DFT results

gaseous HfMeF, name: fluoro(methyl)hafnium by ωB97M-V//ωB97X-D3(BJ) -> Hf 5d share of the extra electron's orbital in the relaxed anion 89 %, share of the extra electron's orbital in the relaxed anion that lies outside the free atoms' occupied shells 9 %, root-mean-square radius of the extra electron's orbital in the relaxed anion 1.7 Å
gaseous HfCl3(OSiH3), name: trichloro(siloxo)hafnium by ωB97M-V//ωB97X-D3(BJ) -> Hf 5d share of the extra electron's orbital in the relaxed anion 59 %, Hf 6s share of the extra electron's orbital in the relaxed anion 24 %, Cl 3p share of the extra electron's orbital in the relaxed anion 7 %, share of the extra electron's orbital in the relaxed anion that lies outside the free atoms' occupied shells 8 %, root-mean-square radius of the extra electron's orbital in the relaxed anion 1.8 Å